Zr2NiBiP (P63/mmc) by MACE-MPA-0 (machine-learned potential) -> formation enthalpy -0.78 eV atom⁻¹
tetragonal ZrVGe (I4/mmm, tetragonal) by PBEsol -> formation enthalpy -0.73 eV atom⁻¹
trigonal ordered HgSe0.375Te0.625 (P3m1, trigonal) by SevenNet-0 (machine-learned potential) -> formation enthalpy -0.19 eV atom⁻¹
trigonal NaLiSnF6 (P312, trigonal) by OFR2 -> formation enthalpy -2.68 eV atom⁻¹
SrHfF6 (R-3) by PBEsol -> formation enthalpy -3.91 eV atom⁻¹
rhombohedral LiZnSeH (R-3m, rhombohedral) by PBEsol+D3(BJ) -> formation enthalpy -0.54 eV atom⁻¹
Hg2SiTe4 (P1) by PBEsol -> formation enthalpy -0.04 eV atom⁻¹
monoclinic Cd3PCl3 (Pm, monoclinic) by PET-OMat-S (machine-learned potential) -> formation enthalpy -0.85 eV atom⁻¹